Computed values

- Be2SeS (I-42d, tetragonal), (103) slab, half a layer of Be termination above S, from the bulk band edges: r²SCAN electron affinity 3.28 eV
- SrBaAs2 (P-62m, hexagonal), (10-10) slab, Ba termination above 2 As: r2SCAN+rVV10 outer atoms move out from slab middle (Ba) 0.04 Å